Calculated properties

| Crystal | System | Method | Distance between the central Nb atom and a coordinating F atom [Å] | Nb–Cl interatomic distance [Å] | Angle Cl-Nb-F [deg] | F–Nb–F valence angle [deg] |
|---|---|---|---|---|---|---|
| gaseous NbF2Cl | name: chlorodifluoroniobium | ωB97X-D3(BJ) | 1.861 | 2.305 | 113 | 134 |